DFT results

r2SCAN+D3(BJ) predicts that the point defect S(Se) (site 2 of 4) in ordered In0.5Ga0.5Se (space group P-6m2) (site fraction 1/24) has a substitution energy of -0.16 eV.

MACE-MPA-0 (machine-learned potential) gives the point defect Te(P) in CaZn2P2 (space group P-3m1) (site fraction 1/12) a substitution energy of 0.35 eV.

optB88-vdW predicts that the point defect Sn(Bi) in SrCuBi (space group P-6m2) (site fraction 1/8) (remark: doubtful: it includes the strain energy of another functional's geometry) has a substitution energy of 0.21 eV.

r2SCAN+D3(BJ) predicts that the point defect S(I) (site 2 of 3) in ZrI2Cl (space group Amm2) (site fraction 1/16) has a substitution energy of -0.51 eV.